Crystal	Symmetry	System	Method	Remark	Quadrupole coupling eQVzz/h of ⁷³Ge [MHz]	Field-gradient asymmetry η
rutile GeO2	P42/mnm	Fe on Ge's site, charge +1, spin 3/2, about D2h symmetry, nucleus: Ge with 6 O at 1.87 to 1.97 Å, 3.47 Å from the atom with the most spin, mean of 4 alike	HSE06 hybrid DFT	the sign means little, as η is near 1	-22.5	0.91